- W3MoSe8 (space group Imm2), -0.5% biaxial strain in the (001) plane: PBE+D3(BJ) direction-averaged hole mass m_h (harmonic mean) 0.853 m_e, energy relative to the unstrained structure 0.500 meV atom⁻¹, mean biaxial stress (tension positive) -0.722 GPa
- ordered W0.25Mo0.75Se2 (space group Pmm2), (010) plane strained biaxially by +0.75%: rev-vdW-DF2 direction-averaged hole mass m_h (harmonic mean) 0.929 m_e, energy relative to the unstrained structure 1.406 meV atom⁻¹, mean biaxial stress (tension positive) 1.568 GPa
- P2Se5 (space group Fdd2), +2.4% (100) biaxial strain, out-of-plane dimension fixed: GGA-PBEsol direction-averaged hole mass m_h (harmonic mean) 0.698 m_e, energy relative to the unstrained structure 1.005 meV atom⁻¹, mean biaxial stress (tension positive) 0.487 GPa
- K4SbNbO6 (space group P3): r2SCAN meta-GGA (remark: doubtful) direction-averaged hole mass m_h (harmonic mean) 5.547 m_e
- Sr2YTaO6 (space group Amm2), using the Sr2ScTaO6 cell parameters: GGA-PBE (remark: doubtful) direction-averaged hole mass m_h (harmonic mean) 0.718 m_e
- BaPO3 (space group P21/c): GGA-PBEsol direction-averaged hole mass m_h (harmonic mean) 2.979 m_e
- BaO2 (space group Pnma), 3 GPa: LAK (remark: doubtful) direction-averaged hole mass m_h (harmonic mean) 2.488 m_e
- Zr2Si2SO7 (space group Cm): SCAN direction-averaged hole mass m_h (harmonic mean) 1.598 m_e
- MgSn3O4 (space group P4mm): rev-vdW-DF2 direction-averaged hole mass m_h (harmonic mean) 1.026 m_e
- Sn2SbPCl2, sheet: GGA-PBEsol direction-averaged hole mass m_h (harmonic mean) 0.155 m_e
- HfZrSi2O8 (space group P2): LAK (remark: doubtful) direction-averaged hole mass m_h (harmonic mean) 2.467 m_e
- ordered Ge0.5Si0.5O2 (space group P-6m2), 2 GPa: LAK (remark: doubtful) direction-averaged hole mass m_h (harmonic mean) 2.484 m_e
- ordered AlP0.6As0.4 (space group I-4m2): PW91 direction-averaged hole mass m_h (harmonic mean) 0.325 m_e
- NiV2O6, sheet, +1% biaxial strain in its plane: PBEsol+U (remark: doubtful) direction-averaged hole mass m_h (harmonic mean) 2.314 m_e
- HfZrS3Se (space group P3m1), +1% [0001] uniaxial strain: DFT-LDA (remark: doubtful: the gap is so narrow that the bands may be inverted) direction-averaged hole mass m_h (harmonic mean) 0.275 m_e
- Cd3ZnSSe3 (space group Cm): GGA-PBE direction-averaged hole mass m_h (harmonic mean) 0.199 m_e
- HfGeO4 (space group Cmmm): GGA-PBEsol direction-averaged hole mass m_h (harmonic mean) 1.682 m_e, Hill-averaged shear modulus G_H 110.8 GPa, E_VRH 284.6 GPa, Poisson's ratio (Voigt–Reuss–Hill average) 0.284, v_L (polycrystal) 6.812 km/s
- pyrite-type ZnSe2 (space group Pa-3): GGA-PBEsol direction-averaged hole mass m_h (harmonic mean) 0.345 m_e
- SiO2 (space group P6222), (0001) plane strained biaxially by +2.4%: r2SCAN meta-GGA (remark: doubtful) direction-averaged hole mass m_h (harmonic mean) 2.497 m_e
- GeSi7 (space group Amm2), -1% biaxial strain in the (100) plane: optB86b-vdW direction-averaged hole mass m_h (harmonic mean) 0.216 m_e
- As2SeS2, 2D sheet, in-plane strain: -2%, biaxial: GGA-PBE direction-averaged hole mass m_h (harmonic mean) 0.725 m_e, energy relative to the unstrained structure 3.223 meV atom⁻¹, average in-plane stress (tensile positive) -0.458 N/m
- Al3PAs2 (space group P3m1): GGA-PBEsol direction-averaged hole mass m_h (harmonic mean) 0.269 m_e, Hill-averaged shear modulus G_H 41.55 GPa, E_VRH 105.6 GPa, elastic stiffness c11 140.4 GPa, elastic stiffness c12 49.43 GPa
- ordered Hf0.5Zr0.5O2 (space group Pban): DFT-LDA (remark: doubtful) direction-averaged hole mass m_h (harmonic mean) 1.758 m_e
- Sc2ZnSiO6 (space group P21/c), under +2.25% shear between [100] and [010]: GGA-PBEsol (remark: doubtful) direction-averaged hole mass m_h (harmonic mean) 3.034 m_e